Simulation summary

compound & symmetry & functional & result \\
\hline
NbZr2Se4 & C2/m & r²SCAN & Fermi-level DOS projected onto Zr 4d orbitals (per eV per Zr atom) 0.71; Fermi-level DOS projected onto Nb 4d orbitals (per eV per Nb atom) 0.44; Fermi-level DOS projected onto Se 4p orbitals (per eV per Se atom) 0.086 \\
La4SbAsTe2 & P2/m & r2SCAN+rVV10 & Fermi-level DOS projected onto La 5d orbitals (per eV per La atom) 0.67; Fermi-level DOS projected onto La 4f orbitals (per eV per La atom) 0.11; Fermi-level DOS projected onto Sb 5s orbitals (per eV per Sb atom) 0.002; Fermi-level DOS projected onto Sb 5p orbitals (per eV per Sb atom) 0.080; Fermi-level DOS projected onto As 4s orbitals (per eV per As atom) 0.002; Fermi-level DOS projected onto As 4p orbitals (per eV per As atom) 0.056 \\